Simulation summary

Ti2TeS2 in P21/m
functional: DFT-r2SCAN
B/G: 1.57
longitudinal elastic wave velocity (v_l): 4.50 km s⁻¹
sound velocity v_T (shear mode): 2.64 km s⁻¹
average acoustic velocity: 2.93 km s⁻¹
Debye temperature θ_D: 312 K
theoretical minimum κ_L: 0.70 W m-1 K-1

MgPb3Br8 in #166
functional: r2SCAN+rVV10
zz component of the Pb electric-field-gradient tensor in its principal axis system: 8.69 ×10²¹ V/m²
lead electric field gradient (EFG) asymmetry parameter: 0.03
zz component of the Mg electric-field-gradient tensor in its principal axis system: 0.103 ×10²¹ V/m²
magnesium electric field gradient (EFG) asymmetry parameter: 0.00
absolute value of the nuclear quadrupole coupling constant of magnesium: 0.496 MHz
highest ν_NQR(Mg): 0.149 MHz